YPt2Pb in P63/mmc, No. 194 was studied in DFT (r2SCAN), where its total magnetic moment per atom equals 0.0 Bohr magnetons per atom.